crystal & symmetry & method & result \\
\hline
RbKSiSe3 & C2/m & r2SCAN+rVV10 & b-axis hole mass m$_{h}$,b 1.7 m0; hole effective mass m$_{h}$* at 10° from the (001) normal 1.9 m0; hole mass 10° off the a-axis 5.3 m0 \\
K$_{2}$Mo$_{3}$As$_{4}$O$_{20}$ & C2/c & r2SCAN & hole effective mass at 6° from the c axis 12 m0; hole effective mass at 6° from the normal to the bc plane 41 m0 \\